Relaxed structures from a DFT study of the aqueous equilibrium [Ce(C6H4O2)2(H2O)4]⁻ ⇌ [Ce(C6H4O2)2(OH)(H2O)]²⁻ + 2 H2O + H⁺; ligand, in any protonation state: catecholate

They can include metastable forms and fragments. Learned potentials proposed many of the starting structures.

A dissolved species (12 C, 1 Ce, 14 H and 7 O atoms, charge -1, doublet), relaxed in B3LYP-D4 in a continuum of water:
34
pbc="F F F"
Ce -0.834 1.04 0.222
O -1.104 -1.12 -0.876
C -1.574 -2.127 -0.127
C -1.72 -3.438 -0.604
C -2.216 -4.462 0.224
C -2.575 -4.177 1.543
C -2.438 -2.868 2.039
C -1.943 -1.833 1.23
O -1.796 -0.574 1.655
H -1.435 -3.651 -1.639
H -2.319 -5.477 -0.171
H -2.962 -4.966 2.194
H -2.717 -2.634 3.071
O 1.321 0.636 1.019
C 2.389 0.952 0.275
C 3.709 0.793 0.722
C 4.8 1.142 -0.093
C 4.575 1.655 -1.372
C 3.259 1.821 -1.839
C 2.157 1.48 -1.041
O 0.886 1.623 -1.439
H 3.874 0.392 1.728
H 5.82 1.011 0.28
H 5.417 1.929 -2.014
H 3.073 2.223 -2.84
O -0.689 3.655 -0.861
O -2.526 0.831 -1.958
O -1.494 2.611 2.23
H -1.344 3.819 -1.557
H 0.034 3.132 -1.297
H -2.23 -0.102 -1.799
H -3.462 0.851 -1.706
H -1.715 3.528 2.003
H -2.221 2.308 2.799

A dissolved species (12 C, 1 Ce, 12 H and 6 O atoms, charge -1, doublet), relaxed in B3LYP-D4 in a continuum of water:
31
pbc="F F F"
Ce 0.269 -1.457 -0.435
O -0.295 0.552 -1.461
C -1.582 0.873 -1.652
C -1.992 2.044 -2.307
C -3.357 2.335 -2.484
C -4.325 1.452 -2.002
C -3.933 0.273 -1.342
C -2.577 -0.036 -1.156
O -2.148 -1.14 -0.534
H -1.225 2.729 -2.682
H -3.653 3.254 -2.998
H -5.388 1.67 -2.135
H -4.684 -0.425 -0.96
O 0.332 -0.711 1.778
C 1.462 -0.186 2.273
C 1.577 0.294 3.586
C 2.789 0.832 4.057
C 3.898 0.894 3.211
C 3.801 0.418 1.891
C 2.602 -0.122 1.402
O 2.453 -0.592 0.159
H 0.702 0.24 4.241
H 2.855 1.2 5.085
H 4.844 1.31 3.569
H 4.666 0.461 1.221
O -1.391 -3.619 -1.065
O 2.239 -1.762 -2.241
H -2.012 -2.849 -1.048
H -1.329 -3.879 -1.997
H 2.848 -1.388 -1.572
H 2.553 -2.665 -2.403

A dissolved species (12 C, 1 Ce, 16 H and 8 O atoms, charge -1, doublet), relaxed in B3LYP-D4 in a continuum of water:
37
pbc="F F F"
Ce 0.808 -1.401 -1.908
O -2.733 -0.346 -2.056
C -2.811 0.634 -1.11
C -3.94 1.462 -1.088
C -4.048 2.515 -0.174
C -3.014 2.745 0.738
C -1.881 1.926 0.727
C -1.759 0.874 -0.193
O -0.662 0.079 -0.223
H -4.736 1.264 -1.81
H -4.938 3.149 -0.177
H -3.084 3.561 1.462
H -1.066 2.096 1.434
O 1.393 0.915 0.878
C 1.969 0.042 1.721
C 2.397 0.446 2.998
C 3.002 -0.445 3.897
C 3.189 -1.777 3.523
C 2.772 -2.205 2.255
C 2.164 -1.33 1.335
O 1.781 -1.758 0.13
H 2.243 1.493 3.278
H 3.321 -0.092 4.882
H 3.657 -2.488 4.21
H 2.914 -3.246 1.949
O 1.799 -2.889 -3.293
O -1.327 -2.391 -1.618
O -0.505 0.131 -3.615
O 2.189 0.813 -1.593
H -1.59 -3.071 -2.255
H -1.402 0.101 -3.206
H 1.858 1.602 -2.048
H 2.338 -3.686 -3.373
H 1.952 0.935 -0.613
H -2.167 -1.189 -1.79
H -0.246 1.065 -3.603
H 0.163 0.465 0.325

A dissolved species (12 C, 1 Ce, 10 H and 5 O atoms, charge -1, doublet), relaxed in B3LYP-D4 in a continuum of water:
28
pbc="F F F"
Ce 0.043 -1.527 -1.077
O 1.359 -1.007 0.775
C 2.57 -0.465 0.578
C 3.44 -0.116 1.62
C 4.699 0.452 1.352
C 5.095 0.673 0.032
C 4.236 0.328 -1.027
C 2.977 -0.238 -0.781
O 2.115 -0.586 -1.743
H 3.119 -0.293 2.652
H 5.362 0.717 2.181
H 6.072 1.114 -0.186
H 4.538 0.499 -2.066
O -1.857 -1.206 0.412
C -2.648 -0.158 0.153
C -3.814 0.133 0.876
C -4.605 1.251 0.557
C -4.232 2.091 -0.494
C -3.066 1.816 -1.231
C -2.266 0.706 -0.928
O -1.147 0.399 -1.6
H -4.098 -0.531 1.699
H -5.51 1.457 1.135
H -4.842 2.962 -0.75
H -2.766 2.467 -2.058
O -1.554 -3.691 -0.417
H -1.225 -4.296 0.265
H -1.999 -2.956 0.072

A dissolved species (12 C, 1 Ce, 14 H and 7 O atoms, charge -1, doublet), relaxed in B3LYP-D4 in a continuum of water:
34
pbc="F F F"
Ce -0.291 1.509 2.129
O 1.517 0.782 0.904
C 2.097 -0.16 0.172
C 3.237 0.12 -0.612
C 3.879 -0.869 -1.363
C 3.395 -2.181 -1.355
C 2.257 -2.483 -0.595
C 1.606 -1.5 0.153
O 0.511 -1.854 0.907
H 3.617 1.146 -0.608
H 4.762 -0.611 -1.953
H 3.89 -2.964 -1.935
H 1.851 -3.498 -0.576
O -1.467 -0.257 0.685
C -1.813 0.192 -0.536
C -2.23 -0.658 -1.569
C -2.584 -0.148 -2.83
C -2.524 1.228 -3.061
C -2.106 2.095 -2.038
C -1.741 1.605 -0.772
O -1.327 2.397 0.222
H -2.276 -1.733 -1.371
H -2.906 -0.83 -3.622
H -2.8 1.637 -4.037
H -2.053 3.174 -2.213
O -2.727 0.571 2.863
O 0.396 3.415 3.141
O 0.418 -0.718 3.427
H 0.698 4.279 3.44
H 0.536 -1.298 2.638
H -2.718 -0.06 3.6
H -2.562 0.032 2.048
H -0.271 -1.144 3.96
H -0.273 -1.213 0.756

A dissolved species (12 C, 1 Ce, 16 H and 8 O atoms, charge -1, doublet), relaxed in B3LYP-D4 in a continuum of water:
37
pbc="F F F"
Ce -0.138 -0.023 0.516
O -0.806 -0.911 -1.653
C -1.982 -1.545 -1.757
C -2.436 -2.126 -2.95
C -3.681 -2.777 -3.018
C -4.488 -2.849 -1.88
C -4.051 -2.275 -0.674
C -2.811 -1.621 -0.584
O -2.354 -1.063 0.539
H -1.796 -2.061 -3.836
H -4.011 -3.22 -3.961
H -5.458 -3.352 -1.922
H -4.675 -2.328 0.223
O 1.865 0.43 1.797
C 2.713 1.358 1.344
C 3.922 1.674 1.985
C 4.782 2.663 1.477
C 4.437 3.354 0.313
C 3.232 3.053 -0.346
C 2.361 2.067 0.143
O 1.207 1.749 -0.459
H 4.183 1.129 2.898
H 5.717 2.888 1.998
H 5.098 4.126 -0.09
H 2.951 3.586 -1.259
O 0.581 -1.944 2.217
O -1.298 2.418 -0.027
O -1.744 0.498 2.607
O 1.589 -1.639 -0.866
H -2.06 1.413 2.649
H 1.659 -2.513 -0.453
H -0.365 2.554 -0.329
H 0.009 -2.052 2.993
H -2.432 0.007 2.108
H 0.776 -1.676 -1.43
H 1.332 -1.399 2.522
H -1.833 2.404 -0.835

A dissolved species (12 C, 1 Ce, 16 H and 8 O atoms, charge -1, doublet), relaxed in B3LYP-D4 in a continuum of water:
37
pbc="F F F"
Ce -1.223 -1.012 -2.123
O -2.914 2.49 -0.387
C -2.274 1.926 0.686
C -1.803 2.716 1.731
C -1.144 2.116 2.815
C -0.967 0.73 2.838
C -1.443 -0.063 1.785
C -2.103 0.514 0.685
O -2.552 -0.174 -0.363
H -1.952 3.799 1.691
H -0.772 2.737 3.634
H -0.452 0.255 3.677
H -1.301 -1.146 1.796
O 2.284 -0.028 -1.426
C 2.37 -0.701 -0.273
C 3.45 -0.497 0.609
C 3.556 -1.175 1.832
C 2.566 -2.087 2.203
C 1.479 -2.309 1.345
C 1.351 -1.64 0.115
O 0.301 -1.866 -0.68
H 4.221 0.221 0.31
H 4.412 -0.986 2.486
H 2.63 -2.626 3.152
H 0.693 -3.018 1.622
O 0.136 1.412 -1.477
O -2.349 -2.862 -2.815
O -1.666 1.23 -3.519
O 1.016 -0.972 -3.464
H 1.104 -0.307 -4.163
H -2.447 -3.712 -2.365
H -1.059 1.704 -2.912
H -0.101 1.668 -0.572
H 1.021 0.915 -1.411
H 1.59 -0.643 -2.684
H -3.12 1.751 -0.993
H -2.536 1.638 -3.385

A dissolved species (12 C, 1 Ce, 12 H and 6 O atoms, charge -1, doublet), relaxed in B3LYP-D4 in a continuum of water:
31
pbc="F F F"
Ce 0.248 0.391 1.216
O 0.494 -0.708 -0.788
C 0.999 -1.944 -0.911
C 1.155 -2.573 -2.156
C 1.686 -3.869 -2.255
C 2.068 -4.554 -1.099
C 1.921 -3.94 0.156
C 1.394 -2.645 0.277
O 1.241 -2.027 1.458
H 0.852 -2.027 -3.055
H 1.798 -4.336 -3.238
H 2.483 -5.564 -1.165
H 2.217 -4.467 1.069
O -1.913 1.239 0.771
C -2.004 2.445 0.195
C -3.222 3.051 -0.147
C -3.256 4.322 -0.75
C -2.064 4.999 -1.017
C -0.833 4.408 -0.682
C -0.778 3.143 -0.079
O 0.366 2.535 0.262
H -4.151 2.513 0.065
H -4.218 4.774 -1.008
H -2.082 5.987 -1.485
H 0.108 4.93 -0.886
O -1.156 -1.586 2.416
O 2.782 -0.015 2.143
H -0.309 -2.066 2.212
H 2.918 0.078 3.098
H -1.215 -1.543 3.383
H 2.473 -0.951 2

A dissolved species (12 C, 1 Ce, 18 H and 9 O atoms, charge -1, doublet), relaxed in B3LYP-D4 in a continuum of water:
40
pbc="F F F"
Ce 0.328 -0.048 -1.267
O -0.535 3.164 0.399
C 0.33 3.043 1.416
C 0.309 3.941 2.499
C 1.202 3.836 3.576
C 2.146 2.808 3.589
C 2.19 1.898 2.522
C 1.307 1.984 1.429
O 1.375 1.112 0.422
H -0.436 4.744 2.479
H 1.152 4.557 4.398
H 2.851 2.708 4.42
H 2.927 1.088 2.518
O -1.098 -1.841 -1.912
C -1.495 -2.729 -0.996
C -2.454 -3.724 -1.248
C -2.842 -4.63 -0.245
C -2.269 -4.55 1.026
C -1.306 -3.562 1.297
C -0.907 -2.648 0.311
O 0.008 -1.691 0.523
H -2.897 -3.779 -2.247
H -3.592 -5.395 -0.467
H -2.566 -5.25 1.812
H -0.85 -3.49 2.29
O 2.169 0.168 -3.137
O 2.312 -1.904 -0.781
O 0.294 2.703 -2
O -1.773 1 -0.205
O -0.986 0.842 -3.499
H -0.628 1.734 -3.308
H 2.3 -2.622 -1.432
H 1.827 0.358 -4.025
H 0.026 2.953 -1.047
H -2.052 0.519 0.588
H 1.602 -2.134 -0.129
H -1.348 1.873 0.122
H -0.583 0.573 -4.338
H 1.211 2.995 -2.107
H 2.752 -0.6 -3.248

A dissolved species (12 C, 1 Ce, 14 H and 7 O atoms, charge -1, doublet), relaxed in B3LYP-D4 in a continuum of water:
34
pbc="F F F"
Ce -1.403 0.027 -1.27
O -1.648 -0.016 1.028
C -1.551 -0.819 2.083
C -2.677 -1.158 2.862
C -2.576 -1.981 3.99
C -1.332 -2.492 4.37
C -0.2 -2.178 3.608
C -0.292 -1.361 2.478
O 0.856 -1.065 1.798
H -3.645 -0.745 2.562
H -3.473 -2.218 4.57
H -1.237 -3.134 5.25
H 0.784 -2.571 3.883
O 0.859 -0.512 -0.79
C 1.833 0.371 -1.073
C 3.183 0.134 -0.78
C 4.168 1.087 -1.094
C 3.802 2.287 -1.707
C 2.452 2.541 -2.005
C 1.453 1.604 -1.696
O 0.155 1.804 -1.954
H 3.456 -0.812 -0.304
H 5.216 0.882 -0.858
H 4.561 3.034 -1.956
H 2.157 3.48 -2.483
O -3.238 1.916 -1.558
O -1.931 -2.055 -2.039
O -1.256 0.861 -3.971
H -1.435 -2.671 -2.596
H -3.13 2.452 -2.36
H -0.789 0.201 -4.505
H -3.287 2.559 -0.833
H -0.546 1.358 -3.487
H 0.711 -0.811 0.839

A dissolved species (12 C, 1 Ce, 16 H and 8 O atoms, charge -1, doublet), relaxed in B3LYP-D4 in a continuum of water:
37
pbc="F F F"
Ce 1.069 -0.126 -0.709
O 1.159 -2.113 0.793
C -0.008 -2.742 0.995
C -0.161 -3.817 1.883
C -1.404 -4.452 2.049
C -2.511 -4.013 1.319
C -2.378 -2.937 0.424
C -1.146 -2.289 0.245
O -0.975 -1.262 -0.595
H 0.715 -4.154 2.447
H -1.498 -5.287 2.748
H -3.482 -4.501 1.44
H -3.24 -2.586 -0.153
O 0.085 2.006 -1.565
C -0.38 2.845 -0.628
C -1.056 4.037 -0.927
C -1.517 4.887 0.094
C -1.301 4.547 1.431
C -0.625 3.357 1.751
C -0.159 2.494 0.747
O 0.487 1.351 1.007
H -1.218 4.294 -1.978
H -2.042 5.81 -0.164
H -1.655 5.201 2.233
H -0.451 3.081 2.796
O 2.247 -2.547 -1.623
O 0.513 0.02 -3.338
O 2.755 1.915 -1.705
O 3.349 -0.516 0.651
H 2.924 -1.228 1.168
H 1.629 -3.02 -2.2
H 0.065 0.873 -3.167
H 3.099 1.751 -2.596
H 3.545 0.185 1.29
H -0.188 -0.586 -3.624
H 1.829 2.242 -1.838
H 1.923 -2.719 -0.703

A dissolved species (12 C, 1 Ce, 14 H and 7 O atoms, charge -1, doublet), relaxed in B3LYP-D4 in a continuum of water:
34
pbc="F F F"
Ce -1.423 -1.222 -1.894
O -2.75 -0.179 -0.269
C -2.284 0.854 0.44
C -2.889 1.303 1.626
C -2.359 2.383 2.351
C -1.211 3.033 1.895
C -0.594 2.605 0.707
C -1.11 1.531 -0.03
O -0.545 1.09 -1.169
H -3.786 0.784 1.979
H -2.85 2.708 3.273
H -0.79 3.873 2.454
H 0.305 3.107 0.335
O 0.088 -1.846 -0.275
C 1.194 -1.614 0.417
C 1.531 -2.395 1.543
C 2.713 -2.186 2.26
C 3.601 -1.178 1.871
C 3.283 -0.379 0.766
C 2.102 -0.577 0.047
O 1.852 0.213 -1.052
H 0.838 -3.189 1.837
H 2.94 -2.818 3.124
H 4.53 -1.008 2.422
H 3.955 0.421 0.443
O -1.843 0.972 -3.467
O -2.707 -3.095 -2.144
O 0.89 -1.186 -3.238
H 1.424 -0.703 -2.563
H -3.323 -3.648 -1.645
H -1.319 1.362 -2.72
H -1.274 1.037 -4.249
H 0.895 0.578 -1.043
H 0.913 -0.63 -4.032

A dissolved species (12 C, 1 Ce, 16 H and 8 O atoms, charge -1, doublet), relaxed in B3LYP-D4 in a continuum of water:
37
pbc="F F F"
Ce -1.977 -0.895 1.046
O -0.892 1.543 -1.525
C 0.066 0.779 -2.15
C 0.762 1.334 -3.226
C 1.718 0.592 -3.932
C 1.978 -0.726 -3.542
C 1.283 -1.29 -2.468
C 0.305 -0.569 -1.746
O -0.368 -1.128 -0.751
H 0.541 2.368 -3.505
H 2.252 1.044 -4.771
H 2.723 -1.322 -4.077
H 1.475 -2.323 -2.166
O -0.279 -0.608 2.747
C 0.555 0.425 2.594
C 1.773 0.544 3.282
C 2.619 1.648 3.074
C 2.251 2.65 2.173
C 1.033 2.551 1.479
C 0.178 1.459 1.676
O -0.992 1.318 1.026
H 2.056 -0.247 3.982
H 3.565 1.715 3.619
H 2.905 3.51 2.004
H 0.732 3.33 0.771
O -3.277 0.272 -0.981
O -3.872 -0.748 2.263
O -2.321 -2.941 -0.823
O -0.906 -3.098 2.195
H -2.516 0.738 -1.399
H -4.729 -0.62 2.684
H -2.089 -3.824 -0.497
H -0.351 -3.6 1.579
H -0.86 1.45 -0.508
H -3.569 -0.381 -1.636
H -1.464 -2.524 -1.087
H -0.309 -2.426 2.6

A dissolved species (12 C, 1 Ce, 14 H and 7 O atoms, charge -1, doublet), relaxed in B3LYP-D4 in a continuum of water:
34
pbc="F F F"
Ce -0.038 1.305 -0.022
O -1.362 -0.308 -1.243
C -2.428 -0.839 -0.627
C -3.327 -1.71 -1.261
C -4.431 -2.244 -0.571
C -4.642 -1.908 0.768
C -3.752 -1.036 1.421
C -2.647 -0.492 0.749
O -1.776 0.345 1.322
H -3.152 -1.967 -2.31
H -5.118 -2.92 -1.087
H -5.497 -2.318 1.313
H -3.91 -0.765 2.469
O 1.63 0.182 1.241
C 2.741 -0.223 0.612
C 3.783 -0.912 1.249
C 4.928 -1.315 0.536
C 5.035 -1.029 -0.826
C 4 -0.339 -1.482
C 2.851 0.074 -0.79
O 1.84 0.736 -1.363
H 3.689 -1.131 2.317
H 5.728 -1.852 1.054
H 5.921 -1.34 -1.388
H 4.076 -0.11 -2.55
O -1.078 2.016 -2.489
O -0.107 3.941 0.065
O -0.025 1.863 2.756
H 0.747 1.266 2.749
H -0.634 4.364 -0.632
H -1.381 1.081 -2.381
H -0.435 1.997 -3.214
H -0.796 1.261 2.723
H -0.433 4.325 0.895

A dissolved species (12 C, 1 Ce, 16 H and 8 O atoms, charge -1, doublet), relaxed in B3LYP-D4 in a continuum of water:
37
pbc="F F F"
Ce -1.097 -0.4 0.712
O -2.028 1.526 -0.321
C -2.162 1.544 -1.651
C -2.672 2.639 -2.365
C -2.795 2.601 -3.766
C -2.404 1.458 -4.467
C -1.889 0.35 -3.771
C -1.757 0.367 -2.373
O -1.273 -0.656 -1.663
H -2.976 3.53 -1.806
H -3.195 3.468 -4.299
H -2.495 1.419 -5.557
H -1.579 -0.55 -4.312
O 1.049 0.385 0.823
C 2.351 0.191 1.046
C 3.292 1.188 0.729
C 4.666 1.015 0.952
C 5.126 -0.181 1.506
C 4.207 -1.19 1.832
C 2.823 -1.044 1.62
O 1.968 -2.024 1.94
H 2.917 2.12 0.295
H 5.365 1.815 0.691
H 6.194 -0.337 1.688
H 4.557 -2.131 2.268
O -2.948 -2.267 0.995
O 0.172 -2.638 0.205
O -2.7 0.622 2.555
O -0.222 -1.26 3.09
H -2.833 -3.025 0.4
H -3.863 -1.975 0.856
H 0.533 -2.656 -0.693
H 0.962 -2.448 0.825
H -2.327 0.634 3.451
H -2.985 1.534 2.386
H -0.657 -2.045 3.452
H 0.675 -1.578 2.727

A dissolved species (12 C, 1 Ce, 18 H and 9 O atoms, charge -1, doublet), relaxed in B3LYP-D4 in a continuum of water:
40
pbc="F F F"
Ce -0.274 -0.099 0.361
O 1.917 0.09 1.087
C 3.147 0.596 0.98
C 4.193 0.135 1.801
C 5.496 0.648 1.71
C 5.776 1.65 0.778
C 4.75 2.127 -0.052
C 3.434 1.632 0.019
O 2.473 2.106 -0.786
H 3.96 -0.65 2.528
H 6.281 0.262 2.367
H 6.785 2.063 0.69
H 4.958 2.912 -0.787
O -2.098 -1.838 0.086
C -3.165 -1.461 -0.632
C -4.267 -2.298 -0.862
C -5.363 -1.864 -1.628
C -5.361 -0.578 -2.174
C -4.266 0.275 -1.953
C -3.161 -0.137 -1.19
O -2.103 0.644 -0.958
H -4.256 -3.304 -0.431
H -6.211 -2.535 -1.793
H -6.208 -0.229 -2.772
H -4.257 1.284 -2.377
O 1.022 0.274 -1.852
O 0.3 -2.594 -0.658
O 0.175 2.488 0.325
O -0.74 -1.927 2.362
O -1.481 0.967 2.432
H 1.646 1.011 -1.51
H 0.486 0.676 -2.551
H -0.69 -2.616 -0.59
H 0.493 -2.512 -1.604
H 1.103 2.434 -0.098
H -0.376 2.979 -0.302
H -1.466 -2.207 1.758
H -0.109 -2.662 2.362
H -1.145 1.84 2.689
H -1.397 0.415 3.226

A dissolved species (12 C, 1 Ce, 14 H and 7 O atoms, charge -1, doublet), relaxed in B3LYP-D4 in a continuum of water:
34
pbc="F F F"
Ce 1.061 0.271 -0.775
O 0.597 0.599 1.574
C 0.207 1.821 1.966
C -0.097 2.14 3.297
C -0.506 3.437 3.657
C -0.613 4.428 2.68
C -0.309 4.127 1.34
C 0.102 2.84 0.959
O 0.407 2.506 -0.299
H -0.011 1.355 4.054
H -0.739 3.662 4.702
H -0.931 5.439 2.949
H -0.388 4.899 0.567
O -1.078 -0.367 -1.44
C -1.457 -1.65 -1.374
C -2.719 -2.099 -1.79
C -3.071 -3.458 -1.703
C -2.156 -4.382 -1.195
C -0.886 -3.951 -0.773
C -0.515 -2.6 -0.852
O 0.683 -2.14 -0.468
H -3.429 -1.367 -2.188
H -4.061 -3.784 -2.034
H -2.42 -5.441 -1.124
H -0.161 -4.667 -0.374
O 3.076 -0.176 1.037
O 2.606 -1.631 -2.21
O 1.632 1.493 -3.043
H 2.313 0.072 1.617
H 3.237 -1.117 1.211
H 1.993 -2.148 -1.625
H 3.493 -1.777 -1.846
H 1.702 2.459 -2.988
H 2.434 1.206 -3.509

A dissolved species (12 C, 1 Ce, 14 H and 7 O atoms, charge -1, doublet), relaxed in B3LYP-D4 in a continuum of water:
34
pbc="F F F"
Ce -0.623 -0.066 0.864
O -2.489 -0.619 -0.462
C -2.881 0.272 -1.381
C -3.822 -0.013 -2.382
C -4.198 0.96 -3.325
C -3.63 2.235 -3.274
C -2.684 2.541 -2.28
C -2.295 1.585 -1.327
O -1.402 1.827 -0.362
H -4.261 -1.015 -2.415
H -4.934 0.713 -4.096
H -3.915 2.997 -4.005
H -2.233 3.537 -2.232
O 1.878 0.333 0.518
C 2.66 -0.688 0.912
C 4.056 -0.586 0.993
C 4.845 -1.676 1.398
C 4.234 -2.888 1.726
C 2.837 -3.01 1.653
C 2.027 -1.932 1.255
O 0.695 -2.012 1.184
H 4.521 0.369 0.731
H 5.932 -1.569 1.454
H 4.838 -3.744 2.042
H 2.35 -3.956 1.911
O -1.707 -0.129 3.225
O 0.664 1.943 2.191
O 0.52 -0.374 -1.65
H -1.745 0.721 3.692
H -2.605 -0.493 3.287
H 1.401 1.57 1.639
H 0.474 2.818 1.818
H 1.264 -0.019 -1.1
H 0.228 0.367 -2.203

A dissolved species with 12 outer waters (12 C, 1 Ce, 40 H and 20 O atoms, charge -1, doublet), relaxed in B3LYP-D4 in a continuum of water:
73
pbc="F F F"
Ce 0.754 -0.074 -0.221
O 0.159 -2.158 1.065
C -1.141 -2.377 1.308
C -1.596 -3.32 2.243
C -2.97 -3.506 2.469
C -3.901 -2.75 1.755
C -3.462 -1.8 0.818
C -2.095 -1.592 0.589
O -1.631 -0.682 -0.287
H -0.857 -3.909 2.793
H -3.303 -4.244 3.204
H -4.972 -2.89 1.922
H -4.184 -1.201 0.258
O -0.081 2.123 -0.713
C -0.649 2.843 0.255
C -1.358 4.033 0.021
C -1.945 4.74 1.085
C -1.825 4.263 2.392
C -1.121 3.071 2.642
C -0.54 2.35 1.592
O 0.133 1.196 1.772
H -1.441 4.401 -1.005
H -2.493 5.664 0.883
H -2.276 4.81 3.224
H -1.022 2.689 3.661
O 1.402 -2.75 -1.187
O 0.435 -0.219 -2.857
O 2.814 1.14 -1.275
O 2.9 -0.639 1.252
H 2.686 -1.366 1.886
H 0.874 -3.091 -1.923
H 0.17 0.692 -3.132
H 3.49 0.532 -1.668
H 2.996 0.173 1.807
H -0.384 -0.756 -2.981
H 2.575 1.741 -2.019
H 0.847 -2.851 -0.371
O 2.579 1.615 2.774
H 2.912 2.431 2.37
H 1.643 1.522 2.44
O -0.523 2.351 -3.265
H -1.436 2.02 -3.43
H -0.433 2.369 -2.261
O -2.019 -1.379 -2.801
H -1.944 -1.188 -1.818
H -2.254 -2.315 -2.885
O -3.337 1.384 -0.613
H -2.697 0.633 -0.46
H -2.859 2.176 -0.313
O 2.212 2.74 -3.484
H 2.614 2.299 -4.248
H 1.245 2.629 -3.609
O -3.064 1.186 -3.371
H -2.789 0.245 -3.374
H -3.243 1.351 -2.414
O -1.066 -0.237 3.693
H -0.618 0.282 2.968
H -1.39 -1.039 3.25
O 4.089 -2.454 -0.526
H 3.889 -1.765 0.142
H 3.193 -2.714 -0.833
O 1.99 -2.691 2.799
H 2.348 -3.584 2.693
H 1.215 -2.609 2.15
O 2.533 -1.211 -4.301
H 1.752 -0.83 -3.826
H 2.564 -0.747 -5.151
O 4.558 -0.592 -2.517
H 3.902 -0.83 -3.214
H 4.487 -1.319 -1.854
O 1.127 -1.288 5.058
H 0.336 -0.88 4.634
H 1.496 -1.849 4.343

A dissolved species with 12 outer waters (12 C, 1 Ce, 40 H and 20 O atoms, charge -1, doublet), relaxed in B3LYP-D4 in a continuum of water:
73
pbc="F F F"
Ce 0.785 -0.222 -0.45
O 0.659 -2.169 1.059
C -0.544 -2.637 1.408
C -0.732 -3.654 2.358
C -2.022 -4.1 2.688
C -3.139 -3.532 2.069
C -2.969 -2.512 1.119
C -1.688 -2.053 0.781
O -1.474 -1.074 -0.117
H 0.148 -4.092 2.836
H -2.147 -4.892 3.431
H -4.145 -3.875 2.322
H -3.834 -2.058 0.628
O -0.326 1.847 -1.285
C -0.865 2.652 -0.368
C -1.713 3.725 -0.689
C -2.263 4.541 0.315
C -1.97 4.289 1.656
C -1.131 3.215 1.999
C -0.579 2.389 1.011
O 0.206 1.333 1.3
H -1.935 3.914 -1.744
H -2.919 5.371 0.038
H -2.393 4.919 2.443
H -0.903 3.003 3.046
O 1.482 -2.552 -1.59
O -0.107 -0.14 -3.02
O 2.309 1.765 -1.634
O 3.203 -0.478 0.465
H 3.21 -1.126 1.204
H 0.827 -2.93 -2.228
H -0.415 0.766 -2.811
H 2.682 1.606 -2.538
H 3.628 0.338 0.84
H -0.922 -0.702 -2.996
H 1.394 2.117 -1.747
H 1.275 -2.964 -0.729
O -0.892 -0.086 3.331
H -1.235 -0.902 2.931
H -0.51 0.422 2.565
O 1.725 -0.647 -4.95
H 1.337 -0.495 -5.825
H 0.994 -0.466 -4.306
O 2.719 -2.222 2.589
H 3.079 -3.111 2.719
H 1.875 -2.33 2.034
O 3.736 3.649 -0.286
H 3.233 3 -0.842
H 4.495 3.913 -0.828
O 1.56 -0.601 4.539
H 2.009 -1.23 3.929
H 0.65 -0.509 4.168
O 3.447 1.263 -4.055
H 3.42 2.03 -4.647
H 2.851 0.59 -4.473
O 2.053 1.841 3.219
H 1.368 1.694 2.513
H 1.993 1.024 3.764
O -0.37 -3.509 -3.383
H -0.631 -4.426 -3.214
H -1.163 -2.967 -3.163
O -4.418 0.024 -2.629
H -4.134 0.348 -1.734
H -5.301 -0.35 -2.493
O -2.267 -1.724 -2.559
H -3.092 -1.211 -2.72
H -2.029 -1.524 -1.607
O 4.274 1.728 1.643
H 4.155 2.463 0.997
H 3.512 1.816 2.27
O -3.436 0.759 -0.194
H -2.994 1.624 -0.231
H -2.69 0.098 -0.137

A dissolved species with 12 outer waters (12 C, 1 Ce, 38 H and 19 O atoms, charge -1, doublet), relaxed in B3LYP-D4 in a continuum of water:
70
pbc="F F F"
Ce 0.476 -0.092 -0.236
O -0.149 0.705 1.945
C -0.93 1.8 2.009
C -1.617 2.188 3.165
C -2.42 3.341 3.167
C -2.535 4.115 2.011
C -1.847 3.741 0.844
C -1.044 2.592 0.826
O -0.38 2.174 -0.264
H -1.522 1.574 4.065
H -2.954 3.626 4.078
H -3.159 5.013 2.007
H -1.929 4.339 -0.068
O -1.773 -0.739 -0.753
C -2.114 -2.039 -0.671
C -3.418 -2.502 -0.893
C -3.719 -3.871 -0.8
C -2.713 -4.787 -0.487
C -1.4 -4.339 -0.266
C -1.086 -2.977 -0.355
O 0.156 -2.496 -0.155
H -4.198 -1.776 -1.142
H -4.743 -4.213 -0.975
H -2.941 -5.854 -0.414
H -0.602 -5.046 -0.023
O 2.644 -0.829 1.091
O 1.902 -2.875 -2.207
O 2.168 0.834 -2.005
H 2.734 -0.082 1.74
H 2.335 -1.615 1.603
H 1.271 -2.822 -1.444
H 2.688 -2.37 -1.91
H 2.262 1.785 -1.746
H 3.009 0.362 -1.817
O 2.412 1.32 2.704
H 1.456 1.189 2.488
H 2.7 2.095 2.168
O 1.836 3.379 -1.124
H 1.569 3.837 -1.954
H 0.983 3.013 -0.758
O -0.328 -1.295 3.679
H -0.289 -0.495 3.079
H 0.06 -1.003 4.517
O 0.707 4.27 -3.507
H -0.054 3.654 -3.33
H 1.169 3.887 -4.268
O -1.351 2.68 -2.722
H -1.041 2.534 -1.788
H -1.461 1.764 -3.071
O 0.937 -0.855 -3.866
H 1.367 -0.123 -3.377
H 1.211 -1.649 -3.345
O -1.663 -0.006 -3.383
H -1.779 -0.269 -2.435
H -0.768 -0.354 -3.608
O 1.295 -2.963 2.192
H 0.833 -2.882 1.308
H 0.731 -2.426 2.803
O 3.963 -1.113 -1.258
H 3.651 -1.05 -0.322
H 4.923 -1.234 -1.216
O 1.024 -5.615 2.85
H 1.908 -6.004 2.773
H 1.149 -4.661 2.621
O 3.311 3.482 1.184
H 4.243 3.335 0.965
H 2.849 3.523 0.314
O -3.734 1.013 -0.113
H -3.014 0.372 -0.353
H -3.259 1.785 0.235
